Crystal	Case	Theory	Remark	Core-level Ir 4f7/2 binding energy (from the Fermi level, calibrated to one measured line) [eV]	Core-level Ir 4f7/2 binding-energy shift (relative to the substrate's own line) [eV]
pristine Ir(111)	surface Ir atom (bonded to 9 Ir, and to Pt of the adsorbate; level with the adsorbate-free surface's top heavy atom; one of 3 alike) beside the adsorbed product of the step Pt(MeCp)Me3 → Pt(MeCp)Me2* + Me*, coverage 0.98 per nm²	PBEsol ΔSCF on r2SCAN+rVV10 geometries	its lab check passed, but had no case like this; the product may have lower forms	60.38	-0.43